formula  system  functional  remark  result
Al(C₂H₅)₃* → Al(C₂H₅)₂* + C₂H₅* on Al-terminated θ-CuAl₂(001) with 21.9 preadsorbed Cu atoms per nm²  cell cross-section 1.46 nm^2  harmonic transition-state theory on RPBE//rev-vdW-DF2  the layer has a lower arrangement that the search missed; the surface itself rearranges; counts from the reactant's rearranged layer; the layer is metastable; may be too fast, as any rise to the separated fragments isn't counted  log10 of the reaction probability per collision from the gas (300 °C) -6.6
elementary step MoCl₄* → MoCl₃* + Cl* on C₂H₅-covered Mo(110) with 3.6 preadsorbed C₂H₅ per nm²  cell cross-section 1.12 nm^2  harmonic transition-state theory on optB88-vdW//rev-vdW-DF2  the same calculation in rev-vdW-DF2 missed its lab check on clean surfaces' barriers; may be too fast, as any rise to the separated fragments isn't counted; further bonds break past the saddle  log10 of the reaction probability per collision from the gas (300 °C, if the layer doesn't block it) 0.0